Simulation summary

Calculations on the (100) facet of ordered InP0.5Sb0.5 (C2) (film thickness 4.4 Å) with r2SCAN+D3(BJ)-ATM+SOC yield an electron affinity (EA) of 3.5 eV.
Calculations on the (010) facet of ZrIn2F6 (C2/m) (film thickness 3.9 Å) with HSE12s yield an electron affinity (EA) of 2.8 eV.